r²SCAN+rVV10 predicts that Ge7 Ni22 S4 in Cm has a volume of 12.5 Å³/atom. r²SCANh predicts that As1 In1 Te1 Zn1 in R3m has a volume of 28.4 Å³/atom.